First-principles data

With DFT-r2SCAN, we obtain for a neutral Cu_{i} center in Ca2CuN2 (space group No. 139) (simulation box of 25 atoms) a displacement d_max of the most displaced host atom of 0.448 Å. Calculations on the (11-20) surface of CaMgAu2 (space group No. 166) (11.6 Å thick) with DFT (LDA) yield a mean density of states in a window of roughly ±0.2 eV centred on EF of 0.396 states/eV per atom. With BEEF-vdW, we obtain for a neutral Sn_{Si} center (next to 2 C and 2 Ge) in SnSi7C2Ge6 (space group No. 44) (simulation box of 32 atoms) a mean density of states in a window of roughly ±0.4 eV centred on EF of 0.198 states/eV per atom. Calculations on a Te_{Pt} center in pyrite platinum pernitride (1 in every 8 substituted) with DFT-HSE06 yield a theoretical largest spacing between adjacent energy levels near the Fermi level of 0.864 eV and a theoretical energy gap between occupied and unoccupied states of 0.584 eV. With PBEsol+SOC, we obtain for the (100) surface of PuOs2Si2 (space group No. 139) (8.2 Å thick) an electron work function of 4.46 eV. With PET-MAD-S 1.6 (machine-learned potential), we obtain for HfPd4Zn5 (space group No. 123) a bulk modulus of 129 GPa. Calculations on MnCo3 (space group No. 139) with PBEsol+DMFT yield a theoretical band gap of 0.00 eV. Calculations on a neutral Au_{i} center in sodium aurate (space group No. 11) (32-atom supercell, elemental reference states) with vdW-DF-C09 (remark: doubtful: it includes the strain energy of another functional's geometry) yield an energy of formation of 2.50 eV. Calculations on a (10-10) film of IrPt2 (about 12 Å thick ({211} on the underlying cubic axes), with Pd for the outermost Pt) with DFT-HSE06 yield a theoretical band gap of 0.00 eV. Calculations on the (101) surface of FeCo2Al3 (space group No. 123) (8.0 Å thick) with DFT-r2SCAN (remark: doubtful: the cells may be in different spin or electronic states, so their differences needn't come from the stated change) yield a total magnetic moment per atom of 0.38 μB/atom. Calculations on In5S7 (space group C2/m) with DFT-r2SCAN yield a mean density of states in a window of roughly ±0.4 eV centred on EF of 0.144 states/eV per atom. Calculations on a neutral V_{La} center (next to 2 Ge, 3 P and 1 Se) in La4GeP2Se (space group No. 10) (simulation box of 32 atoms) with DFT-HSE06 yield a mean density of states in a window of roughly ±0.4 eV centred on EF of 0.302 states/eV per atom. With optPBE-vdW, we obtain for the (11-20) surface of BaPd2Ga (space group R-3m) (6.6 Å film) (remark: doubtful: it includes the strain energy of another functional's geometry) a surface energy σ of 0.83 J m-2. Calculations on the (001) surface of Sr4Zn (space group I4/m) (8.0 Å film) with vdW-DF3-opt1 (remark: doubtful: it includes the strain energy of another functional's geometry) yield a surface energy σ of 0.55 J m-2. With EV93, we obtain for a 2D sheet of CaSb2O4 (space group No. 12) (1-layer-thick film) an electron affinity (EA) of 1.42 eV. Calculations on TiNiCu2 (space group No. 129) with PET-OMat-S (machine-learned potential) yield a formation enthalpy of -0.20 eV per atom. Calculations on PtNi2Cu5 (space group No. 139) with DFT-PBEsol yield a bulk modulus of 199 GPa. Calculations on the (001) surface of B20 PtAl (space group No. 198) (4.9 Å thick) with DFT-r2SCAN yield an electron work function of 4.78 eV. With DFT-r2SCAN, we obtain for a Ti_{As} center in orthorhombic Cu3AsS4 (1 in every 4 substituted) an energy of substitution of -3.75 eV. Calculations on a neutral Mo_{Ag} center in Mo4Pt3Ag (space group No. 35) (32-atom supercell, elemental reference states) with DFT-PBEsol yield an energy of formation of -1.24 eV. Calculations on Sc substituting for Ca in CaTi2O4 (space group Cmcm) (1 in 6) with HSE12s yield a mean density of states in a window of roughly ±0.4 eV centred on EF of 0.111 states/eV per atom. Calculations on a 2D sheet of VSb3Se8 (space group No. 166) (2 ML) with HSE06+D3(BJ) yield a largest local magnetic moment (spin contribution) of 2.070 Bohr magnetons. With DFT (LDA), we obtain for the (010) surface of Ni2AuAgSn4 (space group No. 12) (8.2 Å thick) an electron work function of 4.62 eV. With PET-OMAD-S (machine-learned potential), we obtain for a neutral Li interstitial in rock-salt GaP (space group Fm-3m) (32-atom cell, Ga-rich) an energy of formation of -0.32 eV.